## Y2Cu2GeSn (P3m1), (11-20) surface, 4.4 Å film
HISS results
ionization energy: 3.6 eV

## Mo2Ba4S5O3 (C2/m, monoclinic)
SOGGA results
remark: doubtful: it includes the strain energy of another functional's geometry
ΔE_mix vs. I4/mmm Ba2MoO4 and I4/mmm Ba2MoS4: 14.85 meV atom⁻¹

## FeLa2BaS5 (I4/mcm, tetragonal), Fe-site Cr, substitution level 1/4
r²SCAN+rVV10 results
total magnetic moment per cell: 16 Bohr magnetons
maximum atom-resolved spin moment: 3.354 Bohr magnetons

## NbMnRuIr (F-43m), (110) surface, 4.4 Å film
TM results
electronic density of states near the Fermi level (within about 0.2 eV): 0.980 states/eV per atom
degree of spin polarisation around EF: 16.79 %
maximum atom-resolved spin moment: 3.634 Bohr magnetons

## Cd5STe4 (Cm, monoclinic)
HSE06 results
calculated widest gap in the density of states around EF: 1.342 eV
calculated energy of the lowest unoccupied state relative to the highest occupied state: 1.342 eV

## Zn2CuAg (I-4m2, tetragonal), neutral antisite Ag on the Zn sublattice (site 1 of 2), supercell size: 36 atoms
HISS results
electronic density of states near the Fermi level (within about 0.4 eV): 0.192 states/eV per atom

## BeGeN2 (Pna2_1, orthorhombic), (100)-oriented surface, 7.7-Å-thick slab
HISS results
ionization energy: 6.6 eV

## Ga3In3SeTe5 (Cm, monoclinic), sheet, 1-layer slab
r²SCAN+D3(BJ) results
energy of cleavage: 0.3 J m-2

## Cd4MgSe5, (010) film, roughly 9 Å in thickness, corresponding to a {110} face of the cubic parent
HSE06 results
calculated E_gap: 2.5 eV

## Ge5SnSiC (Cm, monoclinic)
optPBE-vdW results
electronic density of states near the Fermi level (within about 0.4 eV): 0.155 states/eV per atom

## La3Se2S (P-3m1, trigonal), S-site O, substitution level 1/4
vdW-DF3-opt1 results
electronic density of states near the Fermi level (within about 0.4 eV): 0.614 states/eV per atom

## SiSn (P4322), (001) surface, 4.5 Å film, hydrogen-capped
PBEsol results
ionization energy: 5.5 eV

## NbRh (P2/m), (001) surface, 4.5 Å film
HSE03 results
electronic density of states near the Fermi level (within about 0.2 eV): 1.065 states/eV per atom

## CrNb3 (Fm-3m, cubic), neutral antisite Nb on the Cr sublattice, Nb-rich case, periodic cell with 32 atoms
LDA results
remark: doubtful: it includes the strain energy of another functional's geometry
formation enthalpy: -0.1 eV

## Sn4AgPt3Ba2 (P-4m2, tetragonal)
PBEsol results
electronic density of states near the Fermi level (within about 0.4 eV): 0.487 states/eV per atom

## Co2CaSi2N (I4/mmm, tetragonal), (100)-oriented surface, 7.4-Å-thick slab
PET-OMat-S (machine-learned potential) results
specific surface energy: 1.8 J m-2

## Ti5Co4Al (P4/mmm), (110) surface, 6.1 Å film
PBEsol results
specific surface energy: 2.0 J m-2

## chalcopyrite CdGeAs2 (I-42d), Ca substituting for Cd, 1 in 10
r²SCAN results
cell parameter a: 6.036 angstrom
unit-cell edge length c: 11.22 angstrom
mean dopant–neighbour distance over the 4 closest atoms: 2.807 angstrom
volume change per atom: 1.192 %

## NiSbO2 (C2221), (110) surface, 8.8 Å film
TM results
workfunction: 3.6 eV

## Ge4Si (I4_1/amd, tetragonal), neutral Si-site vacancy, Si-rich case, periodic cell with 50 atoms
LDA results
remark: doubtful: it includes the strain energy of another functional's geometry
formation enthalpy: 2.7 eV

## HfTiSi2O8 (C222), neutral Hf vacancy, 48-atom cell
HSE06 results
calculated widest gap in the density of states around EF: 2.356 eV
calculated energy of the lowest unoccupied state relative to the highest occupied state: 1.533 eV
total magnetic moment per cell: 4 Bohr magnetons
maximum atom-resolved spin moment: 1.354 Bohr magnetons

## Ni7Cu2 (P-31m), (11-20) surface, 6.4 Å film
LDA results
electronic density of states near the Fermi level (within about 0.2 eV): 1.645 states/eV per atom
degree of spin polarisation around EF: -72.70 %
maximum atom-resolved spin moment: 0.671 Bohr magnetons

## Ta2Si (I4/mcm, tetragonal), Ta-site Er, substitution level 1/16
r²SCAN results
electronic density of states near the Fermi level (within about 0.4 eV): 0.553 states/eV per atom
degree of spin polarisation around EF: -1.60 %
total magnetic moment per cell: 3.009 Bohr magnetons
maximum atom-resolved spin moment: 2.969 Bohr magnetons

## Ga3In5Te2Se6 (P3m1, trigonal)
r²SCAN+D3(BJ) results
cell parameter a: 3.996 angstrom
unit-cell edge length c: 33.61 angstrom